1. FrVTe2 (001) (C2/c), 5.6 Å thin film: PBEsol+SOC net magnetic moment μ 0.50 μB per atom